Calculated properties

V₈CdIr₇ (space group Fmmm, orthorhombic), closely spaced impurity pair by DFT-r2SCAN (remark: doubtful) => interaction energy of the pair (negative for attraction) 0.059 eV